LuVGe (I4/mmm, No. 139); GGA-PBEsol (remark: the magnetic order is undecided); largest atomic moment 0.06 μB; magnetisation 0.05 T; size of the spin polarisation at Fermi level 4 %
CsTi3Bi3 (Immm, No. 71); r²SCAN (remark: the magnetic order is undecided); largest atomic moment 1.25 μB; magnetisation 0.18 T; size of the spin polarisation at Fermi level 100 %; lead of parallel spins over the best other order 0.0 meV per magnetic atom
Mg4VO5 (I4/m, No. 87); r²SCAN; largest atomic moment 2.17 μB; magnetisation 0.00 T; lead of parallel spins over the best other order -52 meV per magnetic atom
TaCrC (Pmmn, No. 59); r²SCAN; largest atomic moment 2.93 μB; magnetisation 0.00 T; size of the spin polarisation at Fermi level 0.00 %
Fe3CoB2 (Fmm2); r2SCAN+rVV10; largest atomic moment 2.54 μB; magnetisation 1.82 T; size of the spin polarisation at Fermi level 59 %; lead of parallel spins over the best other order 132 meV per magnetic atom
Cd2CoO4 (Fddd, No. 70); HSE06; largest atomic moment 3.09 μB; magnetisation 0.00 T; lead of parallel spins over the best other order -25 meV per magnetic atom
SrMnSiO5 (Cmce, No. 64); r2SCAN+U; largest atomic moment 2.57 μB; magnetisation 0.00 T; lead of parallel spins over the best other order -2.7 meV per magnetic atom
Cr2O2(BO3) (C2/c, No. 15); r2SCAN+U (remark: the magnetic order is undecided); largest atomic moment 2.15 μB; magnetisation 0.81 T; size of the spin polarisation at Fermi level 100 %; lead of parallel spins over the best other order 3 meV per magnetic atom
CaNi5 (P6/mmm, No. 191); r²SCAN; largest atomic moment 0.62 μB; magnetisation 0.38 T; size of the spin polarisation at Fermi level 69 %; lead of parallel spins over the best other order 30 meV per magnetic atom
ordered Zr0.5Ti0.5CrSn0.5Ge0.5 (Pmc21, No. 26); r²SCAN; largest atomic moment 3.05 μB; magnetisation 0.04 T; size of the spin polarisation at Fermi level 1 %
Zn2Fe6S11 (C2, No. 5); r²SCAN; largest atomic moment 3.43 μB; magnetisation 0.00 T; lead of parallel spins over the best other order -530 meV per magnetic atom
Sr5GeAs2 (I4/mmm, No. 139); r²SCAN (remark: the magnetic order is undecided); largest atomic moment 0.02 μB; magnetisation 0.02 T; size of the spin polarisation at Fermi level 54 %